According to HSE06 on r²SCAN geometries, a Ga atom (bonded to 5 O; 3.43 Å from the defect) at an O vacancy holding one H (charge +1; as H on metal; the missing O was bonded to 2 In and 1 Ga; nearest metals Ga at 1.7 Å, In at 2.1 Å, In at 2.3 Å, Ga at 3.4 Å and Ga at 3.5 Å) in amorphous oxide of In and Ga in the atomic ratio 1:2 (remark: such values missed their lab check; a learned potential made the glass) has a gallium-71 quadrupolar coupling C_Q of 22.0 MHz.